Computed values

Within DFT (r2SCAN), Zr3Be2Ge2 in #71 is found to have an enthalpy of formation of -0.75 eV per atom. Within DFT (r2SCAN), Sc3MgB8 in P6/mmm (spin-orbit: if heavy) is found to have a ρ(300 K) for 8 nm × 8 nm wire (r2SCAN, SOC-corrected where applicable) of 21.8 μΩ cm. Zn2Ge5N8 in P-42m was studied in hybrid DFT (HSE06), where its calculated electronic band gap equals 2.86 eV. Within hybrid DFT (HSE06), Li2Ti3Pt2AuAl3 in #44 is found to have a calculated electronic band gap of 1.38 eV. Within HSE06+D3, K2ZrO3 in #62 is found to have a calculated electronic band gap of 5.51 eV. Within r2SCAN, quasi-harmonic to first order, NiZn2 in Immm is found to have an average linear CTE at room temperature (r2SCAN) of 16.8 10⁻⁶/K, a mean linear CTE (300–1000 K, r2SCAN) of 17.5 10⁻⁶/K, an average Grüneisen parameter at room temperature (r2SCAN) of 2.15 and an isochoric temperature derivative of pressure at room temperature from r2SCAN of 6.92 MPa/K. TlBiS4 in Pcca (temperature: 300) was studied in r2SCAN+rVV10, where its κ_L,c(300 K) from DFT (r2SCAN) + phonon BTE equals 0.81 W/(m·K). Within DFT (r2SCAN), Er4Pt3Ga in Pmm2 is found to have an intrinsic coherence length ξ_0 from r²SCAN of 1604 nm, a r2SCAN London penetration depth λ_L in the clean limit of 65 nm, a λ_ep⟨(ħω)²⟩ with the r²SCAN functional of 54 meV², a logarithmic average phonon frequency ω_log in r2SCAN of 9.1 meV and a clean-limit depairing current density of 1 MA/cm².